formula, symmetry, case, functional, remark, result
IrTi3Si4, Pm, "substitutional bismuth on the silicon site (site 4 of 4), doped with 25% bismuth", GGA-PBE, -, density of states within about 0.4 eV of the Fermi level 0.628 states/eV per atom
Bi2Al2Te3, R-3m, "substitutional selenium on the tellurium site (3-fold site), 1-in-12 replacement", GGA-PBEsol, -, density of states within about 0.4 eV of the Fermi level 0.272 states/eV per atom
RbTiPBr2, P-6m2, "neutral Ti-on-P antisite, 35-atom cell", r2SCAN meta-GGA, -, density of states within about 0.4 eV of the Fermi level 0.327 states/eV per atom
W3Mo2N5, P-6m2, "neutral O interstitial, 40-atom cell", PBE+U, -, density of states within about 0.4 eV of the Fermi level 0.439 states/eV per atom
MoTaS2Te2, P-6m2, -, GGA-PBEsol, doubtful, density of states within about 0.4 eV of the Fermi level 0.552 states/eV per atom
IrPtNiAl3, P4mm, "neutral Al vacancy (next to 6 Al, 4 Ir and 4 Ni), 24-atom cell", r2SCAN meta-GGA, -, density of states within about 0.4 eV of the Fermi level 0.369 states/eV per atom
WTa, Cmmm, "substitutional molybdenum on the tungsten site, doped with 6.25% molybdenum", r2SCAN meta-GGA, -, density of states within about 0.4 eV of the Fermi level 0.688 states/eV per atom
CuCaP, P6_3/mmc, -, WC, doubtful, density of states within about 0.4 eV of the Fermi level 0.138 states/eV per atom
Bi3Se4, R-3m, "substitutional sulfur on the selenium site (6-fold site), doped with 25% sulfur", r2SCAN+D4, doubtful, density of states within about 0.4 eV of the Fermi level 0.322 states/eV per atom
PbTa3, Pm-3n, "substitutional zirconium on the tantalum site, 1-in-24 replacement", GGA-PBEsol, doubtful, density of states within about 0.4 eV of the Fermi level 0.927 states/eV per atom
GaZrH3, C2/c, "substitutional nitrogen on the hydrogen site (next to 2 Ga, 2 H and 1 Zr), 1-in-18 replacement", GGA-PBEsol, -, density of states within about 0.4 eV of the Fermi level 0.234 states/eV per atom
SnCu2Ag, P2_1/m, -, GGA-PBE, -, density of states within about 0.4 eV of the Fermi level 0.240 states/eV per atom
Bi3Zr5As, P6_3/mcm, "neutral arsenic-site vacancy, 36 atoms per supercell", r2SCAN meta-GGA, -, density of states within about 0.4 eV of the Fermi level 0.565 states/eV per atom
Cu3Ni, Cmmm, -, PW91, -, density of states within about 0.4 eV of the Fermi level 0.547 states/eV per atom
In5N2As3, Cm, "substitutional iron on the indium site (site 2 of 5), 1-in-15 replacement", r2SCAN meta-GGA, -, density of states within about 0.4 eV of the Fermi level 0.180 states/eV per atom; spin polarisation near the Fermi level -23.53 %; net spin moment of the cell 4.473 μB; largest spin moment on one atom 3.484 μB
Pb4Ru4O13, I-4m2, -, r2SCAN meta-GGA, -, density of states within about 0.4 eV of the Fermi level 0.524 states/eV per atom
Zr3CN2, P-3m1, "Sc substituting for Zr (next to 6 N), 1 in 12", optB88-vdW, -, density of states within about 0.4 eV of the Fermi level 0.262 states/eV per atom
bct Sn, I4/mmm, "Pb substituting for Sn, 6.25% Pb", GGA-PBEsol, doubtful, density of states within about 0.4 eV of the Fermi level 0.505 states/eV per atom
MoHfCN, P3m1, "substitutional phosphorus on the nitrogen site, 1-in-9 replacement", SCAN, -, density of states within about 0.4 eV of the Fermi level 0.352 states/eV per atom
Ni2Th, Fd-3m, "substitutional platinum on the nickel site, 1-in-16 replacement", GGA-PBEsol, -, density of states within about 0.4 eV of the Fermi level 0.986 states/eV per atom
Ti2CN, R-3m, "substitutional hafnium on the titanium site, 1-in-14 replacement", GGA-PBE, -, density of states within about 0.4 eV of the Fermi level 0.319 states/eV per atom
WMoCSi, P3m1, "neutral Si vacancy, 36-atom cell", GGA-PBEsol, -, density of states within about 0.4 eV of the Fermi level 0.499 states/eV per atom
hafnium(IV) telluride (HfTe2), P-3m1, +1.2% biaxial strain in the (0001) plane, PBE+D3(BJ), -, density of states within about 0.4 eV of the Fermi level 0.264 states/eV per atom
SrBa2Si6, P-1, "substitutional rubidium on the barium site, 1-in-8 replacement", r2SCAN meta-GGA, -, density of states within about 0.4 eV of the Fermi level 0.247 states/eV per atom